Calculated properties

Q: What does DFT (r2SCAN) give for monoclinic Li2Sn3PbTe6 (lithium tin lead telluride) (C2/m) (fixed Li2Sn3GeTe6 cell)?
A: The mean density of states in a window of roughly ±0.4 eV centred on E_F is 0.325 states/eV per atom.